[HSE06 + spin-orbit coupling] LaBiOS2 (P4/nmm), holes: absolute Seebeck coefficient S(T = 600 K) at doping level N = 1e+18 cm⁻³ = 537 uV/K, absolute Seebeck coefficient S(T = 600 K) at doping level N = 1e+19 cm⁻³ = 374 uV/K, absolute Seebeck coefficient S(T = 600 K) at doping level N = 1e+20 cm⁻³ = 175 uV/K, absolute Seebeck coefficient S(T = 600 K) at doping level N = 1e+21 cm⁻³ = 50 uV/K